Computed values

* ordered Hf$_{0.5}$Ti$_{0.5}$Se$_2$, Cl-on-Se substitution (next to 2 Hf and 1 Ti) in a sheet, 4.17% Cl-doped: DFT-PBE work function 5.16 eV
* ZrSeTe (P3m1), sheet, 1 layer: DFT (LDA) work function 5.14 eV
* CaHfIrZn (1 1 0) (F$\bar{4}$3m, #216), 7.0 Å thick layer: DFT-PBEsol work function 3.63 eV
* Pb2Sn2Se3S (I4/mmm): PET-OMAD-S (machine-learned potential) energy of formation -0.49 eV per atom